Computed values

With DFT-r2SCAN, we obtain for CdHg2Zn2Te5 in C2, no. 5 an enthalpy of formation of -0.41 eV atom⁻¹.
Calculations on NbV3Cu8 in C2/m, no. 12 with BEEF-vdW yield an enthalpy of formation of 0.15 eV atom⁻¹.
Calculations on HfSbS4 in C2/m, no. 12 with rVV10 yield an enthalpy of formation of -0.95 eV atom⁻¹.
With DFT-HSE06, we obtain for Hf2ZrCN2 in Immm, no. 71 (remark: doubtful: it includes the strain energy of another functional's geometry) an enthalpy of formation of -1.61 eV atom⁻¹.
Calculations on Ta2VN3 in R32 with DFT-PBEsol yield an enthalpy of formation of -1.32 eV atom⁻¹.
With DFT-PBEsol, we obtain for SnO2 in Fd-3m, no. 227 an enthalpy of formation of -1.56 eV atom⁻¹. In experiments on SnO2 (tetragonal, P42/mnm), the formation enthalpy is -577.6 kJ/mol, or -1.995 eV/atom (298.15 K).
With DFT-HSE06, we obtain for Y6Rh5Cu in Cmmm, no. 65 (remark: doubtful: it includes the strain energy of another functional's geometry) an enthalpy of formation of -0.90 eV atom⁻¹.
With PET-OMat-S (machine-learned potential), we obtain for Ta3Nb2Ge in Cmmm, no. 65 an enthalpy of formation of -0.12 eV atom⁻¹.
With optPBE-vdW, we obtain for ZrNb2MoN4 in P3m1, no. 156 (remark: doubtful: it includes the strain energy of another functional's geometry) an enthalpy of formation of -1.12 eV atom⁻¹.
Calculations on Ti3Zn2Ga in P4/mmm, no. 123 with SevenNet-l3i5 (machine-learned potential) yield an enthalpy of formation of -0.34 eV atom⁻¹.
Calculations on a sheet of PVS4 in C2/m, no. 12 (1 layer) with HSE06+D3(BJ) (remark: doubtful: it includes the strain energy of another functional's geometry) yield an enthalpy of formation of -0.65 eV atom⁻¹.
Calculations on AuCu3-type UPb3 in Pm-3m, no. 221 with PET-OMat-S (machine-learned potential) (remark: not the ground state) yield an enthalpy of formation of 0.13 eV atom⁻¹. As measured, UPb3 (Pm-3m) has a formation enthalpy of -65.92 kJ/mol (AuCu3 type, 298.15 K).
With DFT-r2SCAN, we obtain for anatase-type TaNO an enthalpy of formation of -2.10 eV atom⁻¹.
With DFT-HSE06, we obtain for PtSe2 in R-3m (remark: doubtful: it includes the strain energy of another functional's geometry) an enthalpy of formation of -0.49 eV atom⁻¹.
With DFT-PBEsol, we obtain for LaSc5Rh4 in P4/mmm, no. 123 an enthalpy of formation of -0.78 eV atom⁻¹.
With DFT-r2SCAN, we obtain for Al4P3N in Pm-3m, no. 221 an enthalpy of formation of -0.25 eV atom⁻¹.